Calculated properties

- lanthanum boride (LaB₂) (P6/mmm): PBE (remark: without LO-TO splitting) ω_max(Γ) 595 cm⁻¹
- AgRu (Pmmn): r²SCAN+rVV10 electronic density of states near the Fermi level (within about 0.4 eV) 0.920 states/eV per atom, energy difference ΔE with respect to the P6̄m2 ordered configuration -109.8 meV per atom
- Na2InSn (F-43m): PBEsol lowest zone-center optical phonon frequency (negative if imaginary) 82.55 cm⁻¹
- GeSiCSn (R3m): PBE mean atomic volume 19.1 Å³/atom
- Ca-Cd-Al compound CaCdAl (P6̄2m): AM05 (remark: doubtful: it includes the strain energy of another functional's geometry) E_form -0.23 eV atom⁻¹
- yttrium niobium oxide (YNbO₄) (P4̄m2): SCAN (remark: doubtful: it includes the strain energy of another functional's geometry) E_form -3.31 eV atom⁻¹
- RbKHgO2 (I4mm): PBE0@PBE computed lowest direct bandgap 4.292 eV
- ordered Ge₁.₅Si₁.₅N₄ (C2): LDA electron band mass 0.35 m_0
- strontium magnesium tin oxide (Sr₂MgSn₂O₇) (P4̄2₁m): PBEsol+D3 (remark: doubtful: it includes the strain energy of another functional's geometry) E_form -2.24 eV atom⁻¹
- zirconium molybdenum oxide (ZrMoO₄) (P2₁): PBEsol mean atomic volume 10.9 Å³/atom
- Sn₂Si₄CGe₅ (P1), applied [001]–[010] shear of +4.5%: PBE (remark: doubtful: it relaxed to a cell whose proportions differ from the given one's by over 8%) elastic strain energy 6.667 meV per atom, τ 2.130 GPa
- ordered W₀.₂₅Mo₀.₇₅C (P6₃/mmc), biaxial ε∥ = -1.2%, (0001) plane: r2SCAN ε⊥ (normal to the (0001) plane) 0.648 %